DFT results

r2SCAN predicts that yttrium-doped tetragonal HfO2 (space group P42/nmc) with Y on 6.25% of its cation sites and compensating vacancies on 1.56% of its O sites (lattice-matched to the polar phase's (001) plane under -1% biaxial strain, own minimum-energy orientation, cation disorder from a single Hf30Y2O63 SQS) (remark: the same calculation in r2SCAN+rVV10 missed its lab check; the tetragonal cell has distorted in this method) has an energy difference from the polar Pca2_1 film, E − E_film(Pca2_1) of 44.5 meV per formula unit.

r2SCAN gives an extra Zr atom in amorphous Ru50Zr50 (relaxed from the largest voids, mean over sites) (remark: this method missed its lab check; a learned potential made the glass; other atoms move most in some hops; single hops understate the barrier to diffusion) an energy barrier of the most facile single hop of 1.15 eV.

rev-vdW-DF2//r²SCAN+rVV10 gives the etch step COF2(g) → COF (on 1 O and 2 Sr) + F (on 3 Sr and 1 Ti), with the surface's Ti-O, Sr-O and Sr-O parted (COF2 breaking its C-F bond) on bare tetragonal SrTiO3(001), SrO-ended (1.21 nm² cell) (remark: not checked against measurements) a reaction energy from the separated reactants to the product of -3.79 eV.

r2SCAN predicts that Li on Zn's site next to N on Se's site in zinc-blende ZnSe in F-43m (charge -1, C3v symmetry, local vibrational mode: the highest of 3, 2-fold degenerate) (remark: the cell may be too small) has a KE(defect N)/KE(mode) of 0.92, a fraction of the mode's kinetic energy on a Zn atom 1.98 Å from the defect's N atom (largest fraction among 3 such atoms) of 0.03, a fraction of the mode's kinetic energy on a Zn atom 1.98 Å from the defect's N atom (2nd largest fraction among 3 such atoms) of 0.03 and a 3rd largest fractional contribution to the mode kinetic energy among the 3 Zn neighbors 1.98 Å away from the N of the defect of 0.03.